Compound  Symmetry  Theory  Remark  Result
CaAu$_{4}$Zn$_{9}$  I4/mcm, No. 140  r2SCAN  -  ω$_{p}$ 4.52 eV; v$_{F}$,rms 6.07 ×10⁵ m/s; product of resistivity and mean free path 15.7 ×10⁻¹⁶ Ω m²; smallest intraband plasma frequency 4.31 eV; largest intraband plasma frequency 4.63 eV; ρλ product along the best axis 15.2 ×10⁻¹⁶ Ω m²
orthorhombic thulium manganite  -  r²SCAN+U  4f levels left out; 4f moments left out  slope of E$_{g}$ versus pressure -19.6 meV/GPa; theoretical V(dE_g/dV) 3.59 eV; theoretical rate of change of the minimum vertical gap with the natural logarithm of volume 3.52 eV; fractional change in magnetic moment per fractional change in volume 0.16; bulk modulus under hydrostatic loading 183 GPa
LaHfNbN$_{3}$  P2$_{1}$/m, No. 11  r2SCAN  -  size of the Hf NMR quadrupolar coupling C$_{Q}$ 920 MHz; Hf NQR frequency ν$_{NQR}$ (highest line) 196 MHz; main component V$_{zz}$ of the EFG tensor at Nb -1.06 ×10²¹ V/m²; EFG asymmetry (Nb) 0.56; size of the Nb NMR quadrupolar coupling C$_{Q}$ 8.17 MHz; Nb NQR frequency ν$_{NQR}$ (highest line) 1.33 MHz
Ni(NO$_{3}$)$_{2}$·2H$_{2}$O  P2$_{1}$/c, No. 14  r²SCAN+U+rVV10  -  slope of E$_{g}$ versus pressure -32.3 meV/GPa; theoretical V(dE_g/dV) 1.07 eV; theoretical rate of change of the minimum vertical gap with the natural logarithm of volume 0.82 eV; fractional change in magnetic moment per fractional change in volume -0.01; bulk modulus under hydrostatic loading 33.1 GPa
Zr$_{3}$Fe$_{2}$In$_{3}$  P$\bar{6}$2m, No. 189  r2SCAN  -  colour parameter L* 76; color coordinate a* 0.00; b* (CIELAB color) 0.00; C*$_{ab}$ 0.00
Ti$_{4}$Mn$_{3}$Cu  P4/mmm, No. 123  r2SCAN  -  dip position in the reflection spectrum 420 nm; reflectance at the dip 51 %
HfTiV4  F-43m  r2SCAN  -  number of 5d electrons per hafnium atom in filled states 3.2; normalized first moment of the occupied Hf 5d projected density of states about E$_{F}$ -1.31 eV; number of 3d electrons per titanium atom in filled states 2.8; normalized first moment of the occupied Ti 3d projected density of states about E$_{F}$ -0.85 eV; number of 3d electrons per vanadium atom in filled states 4.0; normalized first moment of the occupied V 3d projected density of states about E$_{F}$ -1.28 eV
CaY5In3  P63/mcm  r2SCAN  -  size of the In NMR quadrupolar coupling C$_{Q}$ 61.4 MHz; In NQR frequency ν$_{NQR}$ (highest line) 10.1 MHz
C$_{12}$H$_{36}$I$_{4}$O$_{6}$S$_{6}$Zn  R$\bar{3}$, No. 148  r²SCAN+rVV10  -  number of 2p electrons per oxygen atom in filled states 4.9; O 2p-band center vs. VBM (occupied states) -3.63 eV; number of 3p electrons per sulfur atom in filled states 2.7; S 3p-band center vs. VBM (occupied states) -4.95 eV; number of 5p electrons per iodine atom in filled states 5.3; I 5p-band center vs. VBM (occupied states) -1.08 eV
Sr3Cu4  Cmcm  r2SCAN  -  Sr 4d projected DOS at the Fermi level (states/eV per Sr atom) 0.64; Cu 3d projected DOS at the Fermi level (states/eV per Cu atom) 0.079
TaMn2Pd8  C2/m  r2SCAN  -  mean atomic volume 15.0 Å^3/atom
PtAg$_{3}$  C2/m, No. 12  r2SCAN  -  absorptive part ε$_{2}$ of the interband dielectric function averaged from 800 to 2500 nm 22
LaAuIn  P$\bar{6}$2m, No. 189  r2SCAN  -  g(E$_{F}$) 0.44 per eV per atom
Cr$_{2}$Pd$_{6}$Au  Fmmm, No. 69  r2SCAN  -  number of 3d electrons per chromium atom in filled states 4.8; normalized first moment of the occupied Cr 3d projected density of states about E$_{F}$ -1.82 eV; number of 4d electrons per palladium atom in filled states 9.3; normalized first moment of the occupied Pd 4d projected density of states about E$_{F}$ -2.68 eV; number of 5d electrons per gold atom in filled states 9.7; normalized first moment of the occupied Au 5d projected density of states about E$_{F}$ -4.64 eV
LaYIrPd  F$\bar{4}$3m, No. 216  r2SCAN  -  average Bader volume of La 20.1 Å^3; average Bader volume of Y 15.2 Å^3; average Bader volume of Ir 29.2 Å^3; average Bader volume of Pd 24.1 Å^3
SbPSe$_{3}$  Pnma, No. 62  r²SCAN+rVV10 shifted to the HSE06 gap  -  theoretical blueshift of the absorption onset from the bandgap 0.34 eV; direct absorption edge (α = 10 μm⁻¹) 1.47 eV; absorption coefficient at 589 nm from direct transitions 48 per μm; ideal solar cell efficiency for a 0.5 μm thick absorber with direct absorption only 18.5 %
ordered Fe$_{3}$Ge$_{0.5}$Si$_{0.5}$  P4/mmm, No. 123  r2SCAN  -  μ$_{0M}$ 1.88 T; spin polarisation P(E$_{F}$) 7 %
Fr3La(AsO4)2  P-3m1  r2SCAN  -  CBM effective mass 0.40 m_e
Li$_{2}$Mg$_{2}$RuPdSn$_{2}$  P$\bar{4}$m2, No. 115  r2SCAN  -  size of the Ru NMR quadrupolar coupling C$_{Q}$ 7.32 MHz; Ru NQR frequency ν$_{NQR}$ (highest line) 2.20 MHz; main component V$_{zz}$ of the EFG tensor at Pd 0.82 ×10²¹ V/m²; EFG asymmetry (Pd) 0.00; size of the Pd NMR quadrupolar coupling C$_{Q}$ 13.1 MHz; Pd NQR frequency ν$_{NQR}$ (highest line) 3.92 MHz
Fe3NiAl4  P2/m  r2SCAN  -  ρλ product along the least favorable axis 29.2 ×10⁻¹⁶ Ω m²
Mg$_{2}$AsPO$_{7}$  Cm, No. 8  r2SCAN  -  number of 2p electrons per oxygen atom in filled states 5.1; O 2p-band center vs. VBM (occupied states) -2.59 eV
C4H4CuN2O4Re  P21/c  r²SCAN+rVV10  -  average Cu Bader charge 0.84 e; average Re Bader charge 2.89 e; average C Bader charge 0.53 e; average O Bader charge -0.95 e; average N Bader charge -1.30 e; average H Bader charge 0.14 e
Zr$_{3}$WN$_{6}$  Cmc2$_{1}$, No. 36  r2SCAN  -  number of 4d electrons per zirconium atom in filled states 2.0; Zr 4d-band center vs. VBM (occupied states) -3.04 eV; number of 5d electrons per tungsten atom in filled states 3.5; W 5d-band center vs. VBM (occupied states) -4.11 eV; number of 2p electrons per nitrogen atom in filled states 4.1; N 2p-band center vs. VBM (occupied states) -2.60 eV
Y5AuTe4  I4/m, no. 87  r²SCAN+rVV10  -  theoretical bandgap energy 0.00 eV